compound, method, length of the first reactant's ruthenium–chlorine bond undergoing reaction [Å], BO_Mayer(Ru–Cl) of the reacting bond in reactant 1, Hirshfeld charge of Ru in the first reactant [e], H–H distance of the second reactant's reacting bond [Å], Mayer bond order of the reacting H–H bond in the second reactant
gas-phase conversion of RuHCl(CO)3 to RuH2(CO)3 via protonolysis by H2 with release of HCl, ωB97X-D3(BJ), 2.33, 0.82, 0.27, 0.76, 1.00